Calculated properties

formula, symmetry, case, theory, remark, result
Hg2ZnTe3, Imm2, +1.5% biaxial strain in the (010) plane, r²SCAN, -, softest optical mode frequency at q = 0 (negative if unstable) 21.32 1/cm
NiAl₅, "P4/mmm, No. 123", -, GGA-PBE, -, softest optical mode frequency at q = 0 (negative if unstable) 70.30 1/cm
Mg₆PdSb, "Amm2, No. 38", -, PET-OMat-S (machine-learned potential), -, softest optical mode frequency at q = 0 (negative if unstable) 45.13 1/cm
BaB₆, "Pm3̄m, No. 221", -, GGA-PBEsol, -, softest optical mode frequency at q = 0 (negative if unstable) 186.1 1/cm
lonsdaleite Ge, -, "[112̄0] axis strained by +1%, remaining dimensions unchanged", GGA-PBEsol, -, softest optical mode frequency at q = 0 (negative if unstable) 45.93 1/cm
ordered Hg₀.₅Zn₀.₅S₀.₅Se₀.₅, "P3m1, No. 156", +1.6% (0001) biaxial strain, r²SCAN, -, softest optical mode frequency at q = 0 (negative if unstable) 16.07 1/cm
ordered Sn₀.₅Ge₀.₂₅Si₀.₂₅O₂, "Pmmm, No. 47", -, BLYP, -, softest optical mode frequency at q = 0 (negative if unstable) -153.6 1/cm
AuNiCd₂Pb₂, "F222, No. 22", -, AM05, -, softest optical mode frequency at q = 0 (negative if unstable) 39.84 1/cm
ordered GaP₀.₅As₀.₅, "Pmn2₁, No. 31", -2% (001) biaxial strain, GGA-PBEsol, -, softest optical mode frequency at q = 0 (negative if unstable) 68.16 1/cm
ordered BaZr₀.₅Ti₀.₅O₃, "Amm2, No. 38", -, r2SCAN+rVV10, -, softest optical mode frequency at q = 0 (negative if unstable) 95.12 1/cm
Ga₅AlP₆, "C222, No. 21", +2.4% biaxial (001) strain at constant perpendicular cell length, r²SCAN, -, softest optical mode frequency at q = 0 (negative if unstable) 103.8 1/cm; mean electronic dielectric constant ε∞ 9.271; long-wavelength index of refraction (isotropic average) 3.045
GeBi3SbS7, P3m1, -, LDA, -, softest optical mode frequency at q = 0 (negative if unstable) 11.30 1/cm
MnCo₂, "P3̄m1, No. 164", 2.5 GPa, LDA, -, softest optical mode frequency at q = 0 (negative if unstable) 135.4 1/cm
SiGe, P3m1, -, Tersoff (force field), -, softest optical mode frequency at q = 0 (negative if unstable) 99.09 1/cm
ordered Mg₀.₇₅Zn₀.₂₅S, "Pm3̄m, No. 221", -0.75% (001) biaxial strain, RPBE, doubtful, softest optical mode frequency at q = 0 (negative if unstable) -36.51 1/cm
BaSrNb2O6, P4/mmm, -, MACE-MPA-0 (machine-learned potential), -, softest optical mode frequency at q = 0 (negative if unstable) 46.96 1/cm
CaCd₂As₂, "P3̄m1, No. 164", +3% biaxial (0001) strain at constant perpendicular cell length, GGA-PBE, -, softest optical mode frequency at q = 0 (negative if unstable) 56.46 1/cm
SnSi₅, "P3m1, No. 156", +2.4% biaxial (0001) strain at constant perpendicular cell length, GFN1-xTB (tight binding), -, softest optical mode frequency at q = 0 (negative if unstable) 56.02 1/cm
ScAlP2, P3m1, -, GGA-PBE, -, softest optical mode frequency at q = 0 (negative if unstable) 76.37 1/cm
ordered Sn₀.₁Si₀.₉, "Imm2, No. 44", -, PET-OMAD-S (machine-learned potential), -, softest optical mode frequency at q = 0 (negative if unstable) 65.34 1/cm
ordered In₀.₅Ga₀.₅S, "R3m, No. 160", -, PBE+D3, -, softest optical mode frequency at q = 0 (negative if unstable) 59.07 1/cm
Li₃Cl₂F, "I4/mmm, No. 139", -, SevenNet-0+D3(BJ) (machine-learned potential), -, softest optical mode frequency at q = 0 (negative if unstable) -222.3 1/cm
EuNi2GaSi, I4mm, -, PET-OMat-S (machine-learned potential), -, softest optical mode frequency at q = 0 (negative if unstable) 101.3 1/cm
ordered Mg₀.₅Zn₀.₅O, "P3m1, No. 156", +3% (112̄0) biaxial strain, rigid-ion Morse (force field), -, softest optical mode frequency at q = 0 (negative if unstable) 121.6 1/cm
CaSnTi₂O₆, "P4mm, No. 99", -, GGA-PBEsol, -, softest optical mode frequency at q = 0 (negative if unstable) -50.92 1/cm; mean electronic dielectric constant ε∞ 6.190
Na₃Cl₂I, "P3̄m1, No. 164", +1.6% (0001) biaxial strain, PET-MAD-S 1.6 (machine-learned potential), -, softest optical mode frequency at q = 0 (negative if unstable) 65.20 1/cm
CaZrO2Se, Amm2, -, CHGNet 0.3.0 (machine-learned potential), -, softest optical mode frequency at q = 0 (negative if unstable) -198.9 1/cm
SnSi7, R3, on the lattice of GeSi7, GFN1-xTB (tight binding), -, softest optical mode frequency at q = 0 (negative if unstable) 72.88 1/cm
KLaHf2O6, P4/mmm, -, PBEsol+D3(BJ)-ATM, -, softest optical mode frequency at q = 0 (negative if unstable) -56.50 1/cm
TaAl, "P4/mmm, No. 123", -, PBE+rVV10L, -, softest optical mode frequency at q = 0 (negative if unstable) 213.9 1/cm
Ga-I, -, uniaxial [010] strain of -0.8%, GGA-PBEsol, -, softest optical mode frequency at q = 0 (negative if unstable) 73.59 1/cm
PdTe₂, "P3̄m1, No. 164", 8 GPa, GGA-PBEsol, -, softest optical mode frequency at q = 0 (negative if unstable) 108.8 1/cm